DFT results

According to r2SCAN ΔSCF on r2SCAN+rVV10 geometries, a Br atom (bonded to Ti; one of 4 alike) of intact adsorbed TiBr4 on Si(100)-(2×1), with one OH and one H on each dimer, and every OH on the same side of the row (coverage 0.85 per nm²) (remark: not checked against measurements; the surface is metastable, as it has a lower form) has an initial-state contribution to the Br 3d5/2 core-level shift relative to Br bonded to Ti in gas-phase TiBr₄ of -0.94 eV.